At the GW (G0W0 from r²SCAN) level, In2C3N6 (space group C2/m) (-1.5% uniaxial strain along [100]) shows a calculated bandgap of 3.0 eV. According to HSE06, Ta3TiCN3 (space group Pm, no. 6) has a calculated bandgap of 0.0 eV.